We ran MACE-MPA-0 (machine-learned potential) on Ge1 Pd2 Pt2 Si3 in #6 and found that its arithmetic mean of the Voigt and Reuss shear moduli is 57.00 GPa, its polycrystalline Young's modulus (Hill) is 152.4 GPa, its Poisson's ratio (Voigt–Reuss–Hill average) is 0.337, its aggregate compressional wave velocity VP is 4.754 km s⁻¹, its speed of sound (shear waves, polycrystal) is 2.357 km s⁻¹ and its elastic-constant Debye temperature TD is 316.7 K.